First-principles data

monoclinic Ba2GeSi (P21/m); r2SCAN; product of resistivity and electron mean free path along the least favourable axis: 168 ×10⁻¹⁶ Ω m²
orthorhombic Sc2Pt2Si3 (Cmcm); r2SCAN; spectral reflectance R(λ) at 450 nm: 46 %; spectral reflectance R(λ) at 550 nm: 47 %; spectral reflectance R(λ) at 633 nm: 50 %; spectral reflectance R(λ) at 650 nm: 50 %